Calculated properties

Formula; Space group; Case; Functional; Remark; γ_surf [J/m^2]; observed
Al5P2As3; No. 119; (100) surface plane, t_film = 7.9 Å; DFT (PBEsol); -; 0.9; -
HfPtGe2; No. 31; (100) surface plane, t_film = 3.8 Å; DFT (PBE); doubtful: it includes the strain energy of another functional's geometry; 1.2; -
SnGeO4; No. 113; (100) surface plane, t_film = 4.6 Å; DFT (PBEsol); -; 0.9; -
Fe2GaN3; No. 44; (010) surface plane, t_film = 9.4 Å; DFT (PBE); doubtful; 1.4; -
VW2N3; No. 38; (010) surface plane, t_film = 5.7 Å; PET-OMat-S (machine-learned potential); -; 2.1; -
TaMnGe4; C2/m; (100) surface, 16.3 Å film; DFT (PBE); doubtful: it includes the strain energy of another functional's geometry; 0.7; -
CoNiAs2; P-3m1; (11-20) surface, 7.2 Å film; MACE-MPA-0 (machine-learned potential); -; 1.1; -
ZrTi5N6; No. 12; (010) surface plane, t_film = 9.2 Å; r2SCAN+rVV10; doubtful: it includes the strain energy of another functional's geometry; 3.2; -
Sr2CoReO6; I4/m; (100) surface, 8.4 Å film; MACE-MPA-0 (machine-learned potential); not the ground state; 0.9; -
FeB-type TiSi; No. 62; (100) surface plane, t_film = 9.7 Å; WC; doubtful: it includes the strain energy of another functional's geometry; 2.7; -
Zr2N; No. 136; (100) surface plane, t_film = 13.4 Å; DFT-LDA; doubtful: it includes the strain energy of another functional's geometry; 2.8; -
Fe; No. 225; (111) surface plane, t_film = 5.9 Å; EAM (force field); -; 1.4; Fe (Im-3m): mean surface energy 2.1 J/m² (generally measured just below the melting point)
WAl2; No. 65; (100) surface plane, t_film = 5.5 Å; DFT-LDA; -; 2.1; -
Sr2LaTaAs4; C2/m; (100) surface, 7.1 Å film; PET-MAD-S 1.6 (machine-learned potential); -; 1.3; -
w-BN; P63mc; (11-20) surface, 12.7 Å film; revPBE; doubtful: it includes the strain energy of another functional's geometry; 2.0; -
orthorhombic CsPbBr3; Pnma; (010) surface, 6.8 Å film; PBE+D3; doubtful: it includes the strain energy of another functional's geometry; 0.3; -
Zr; Fm-3m; (001) surface, 4.5 Å film; r2SCAN meta-GGA; -; 1.3; Zr (α (hcp), P63/mmc): mean surface energy 1.9 J/m²
InAlN2; Pmn21; (100) surface, 6.6 Å film; PET-MAD-S 1.6 (machine-learned potential); -; 1.7; -
NbW; No. 65; (010) surface plane, t_film = 6.8 Å; DFT (PBEsol); doubtful: it includes the strain energy of another functional's geometry; 3.1; -
Mn3Ir; No. 194; (10-10) surface plane, t_film = 8.9 Å; DFT (PBE); doubtful; 2.7; -
YScInN3; Imm2; (010) surface, 4.7 Å film; r2SCAN+D3(BJ)-ATM; -; 1.2; -
InGaSb2; No. 8; (010) surface plane, t_film = 5.7 Å; DFT-LDA; doubtful: it includes the strain energy of another functional's geometry; 0.3; -
TiMoSi4; F222; (110) surface, 8.2 Å film; PET-OMat-S (machine-learned potential); -; 2.3; -
ReSTe; No. 216; (001) surface plane, t_film = 10.0 Å; r2SCAN meta-GGA; -; 0.6; -